corundum (aluminum(III) oxide), Cl–F complex (Cl_O–F_O), charge +1, spin 1/2, about C1 symmetry, nucleus: O with 4 Al at 1.77 to 2.20 Å, 2.2 Å from the atom with the most spin by hybrid DFT (HSE06) (remark: this charge is never the stable one) -> atomic p spin population ρ_p (PAW sphere) 0.060 electrons
m-hafnium(IV) oxide, Nb–Sc complex (Nb_Hf–Sc_Hf), charge +1, spin 1/2, about C1 symmetry, nucleus: O with 3 Hf at 2.03 to 2.16 Å, 2.83 Å from the atom with the most spin by hybrid DFT (HSE06) -> atomic p spin population ρ_p (PAW sphere) 0.035 electrons